With r2SCAN+rVV10, we obtain for the hexagonal V2AlC(0001)/hexagonal Ru(10-10) interface, coincidence cell 4 an ideal work of separation (W_sep) of 6.05 J/m2, a closest atomic contact across the interface of 2.17 Å and an interfacial contact potential of 0.00796 eV.
With r2SCAN+rVV10, we obtain for the anti-ThCr2Si2-type Gd2BiO2(001)/cubic TaN(100) interface an ideal work of separation (W_sep) of 1.65 J/m2, a closest atomic contact across the interface of 2.96 Å and an interfacial contact potential of 1.90 eV.
Calculations on the face-centered cubic Ac(111)/InSe(0001) (P63/mmc) interface with r2SCAN+rVV10 (remark: this method failed a lab check: work of separation) yield an ideal work of separation (W_sep) of 1.75 J/m2.
Calculations on Pnma Sb2S3(101) on Cc Cu2GeS3(010) with r2SCAN+rVV10 yield an ideal work of separation (W_sep) of 0.318 J/m2, a closest atomic contact across the interface of 2.32 Å and a dipole-induced potential shift at the interface of -0.602 eV.